r2SCAN gives ZnCd₄Se₅ (I4̄m2) a hole mass (harmonic mean over directions) of 0.246 m_e. LDA predicts that quaternary Heusler CoFeVSi has a volume of 10.6 Å³ per atom. PET-OMAD-S (machine-learned potential) predicts that Sr₃PBr₃ (Pm3̄m) has a longitudinal speed of sound in a polycrystal of 3.946 km/s, a transverse speed of sound in a polycrystal of 2.291 km/s and an elastic Debye temperature of 236.4 K. HSE06 gives NiNb (P2₁/m) a calculated band gap of 0.00 eV. PBEsol predicts that SrAg6F8 (R-3) (remark: doubtful: it relaxed to a cell whose proportions differ from the given one's by over 8%; without LO-TO splitting) has a top optical phonon of 355 cm⁻¹. MACE-MPA-0 (machine-learned potential) gives AuIn₂Ni₃ (P6/mmm) a bulk modulus of 103 GPa. LDA gives Ti₂PbBaO₆ (P4mm) a calculated smallest direct gap of 1.883 eV. PBEsol+D3(BJ) gives wurtzite cadmium(II) selenide (P6₃mc) (biaxial ε∥ = -0.5%, (101̄0) plane) an energy relative to the unstrained cell of 0.298 meV/atom and a mean in-plane stress, positive in tension of -0.333 GPa. r2SCAN predicts that Al₇As₃Sb₄ (R3m) has a calculated band gap of 0.88 eV. PBEsol gives NbW₃C₄ (Amm2) a resistivity at 300 K of 15.2 μΩ cm. r2SCAN+SOC gives In₂Bi₂S₅O (P1) (biaxial ε∥ = -0.75%, (010) plane) an energy relative to the unstrained cell of 0.755 meV/atom and a mean in-plane stress, positive in tension of -0.688 GPa. PET-OMAD-S (machine-learned potential) predicts that RuAl2 (I4/mmm) has a shear modulus (Hill average) of 108.9 GPa, a Young's modulus (Hill average) of 268.1 GPa, an elastic constant C11 of 281.1 GPa, an elastic constant C12 of 114.9 GPa, an elastic constant C13 of 112.4 GPa and an elastic constant C33 of 255.0 GPa. HSE06 predicts that Cu2CdGeSe3Te (Cm) (-1% uniaxial strain along [010]) has a volume of 24.6 Å³ per atom. GLLB-SC gives ZrSiC₂ (P3m1) a hole mass (harmonic mean over directions) of 0.477 m_e. MACE-MPA-0 (machine-learned potential) gives CuCoHfSi₂ (I4̄m2) (in the HfRhCuSi₂ lattice) (remark: without LO-TO splitting) a top optical phonon of 407 cm⁻¹. PET-OMAD-S (machine-learned potential) gives Al3BP4 (Cm) a bulk modulus of 93 GPa. PBEsol gives Li2BaO2 (P-3m1) a bulk modulus of 69 GPa. r2SCAN gives CrLa₂CaO₆ (R3̄) a largest spin moment on one atom of 1.827 μB. PBEsol gives SnInAu₂ (Pm) an energy of formation of -0.21 eV per atom. HSE06 predicts that CsHSe₃ (P2₁) has a mean electron mass of 0.91 electron masses. RPA@r2SCAN predicts that Co₂CaSi₂ (I4/mmm) has an energy of formation of -0.49 eV per atom. HSE06 gives Ga2Al3PBi4 (R3m) a volume of 29.5 Å³ per atom. PBEsol gives Sr3V2O8 (R-3m) (remark: without LO-TO splitting) a top optical phonon of 889 cm⁻¹. optB88-vdW predicts that In₂SrSe₄ (I422) (remark: without LO-TO splitting) has a top optical phonon of 232 cm⁻¹.